Computed values

the reaction Ni(tmeda)Cl2* → Ni(tmeda)Cl* + Cl* on Ni/Si-terminated NiSi(111) precovered with 2.6 H per nm², 1.54 nm² cell, tmeda: tetramethylethylenediamine
functional: rev-vdW-DF2
remark: this method missed its lab check on clean surfaces' barriers; any barrier to entering the layer is left out
energy of the activated complex relative to the reactant in the gas phase: -1.66 eV